Crystal & Symmetry & Functional & Density of states within about 0.2 eV of the Fermi level [states/eV per atom] & Mean Fermi velocity [10⁵ m/s] \\
\hline
ZrVSiN & R3m & DFT (r2SCAN) & 0.544 & 3.183 \\
B2 NiAl & Pm-3m & WC & 0.425 & 7.244 \\